Simulation summary

When gaseous MoO2(NH2)(iPr-amd) (name: amido(N,N'-diisopropylacetamidinato)dioxomolybdenum) is calculated with G0W0@ωB97X-D3(BJ)//ωB97X-D3(BJ) (remark: not checked against measurements), the vertical ionization energy from occupied level 31 (counted from the HOMO, degenerate levels as one) is 25.2 eV, the vertical ionization energy from occupied level 32 (counted from the HOMO, degenerate levels as one) is 25.9 eV, the vertical ionization energy from occupied level 33 (counted from the HOMO, degenerate levels as one) is 27.0 eV, the vertical ionization energy from occupied level 34 (counted from the HOMO, degenerate levels as one) is 27.1 eV and the vertical ionization energy from occupied level 35 (counted from the HOMO, degenerate levels as one) is 29.6 eV.